DD-PBE0 on HSE06 geometries gives substitutional platinum in silicon (Si) (-1 charge state, S = 1/2, symmetry close to C1) (remark: not the lowest state that a search found; the ground state is unsure) a sum of Pt atomic spin populations of 0.21 electrons and a sum of Si atomic spin populations of 0.79 electrons.